First-principles data

According to r2SCAN with HSE06 band edges, Si (001) contacted by Sc₅Pb₃ (remark: this method failed its lab check) has a Schottky barrier to the conduction band of 0.14 eV and a Schottky barrier to the valence band of 0.98 eV.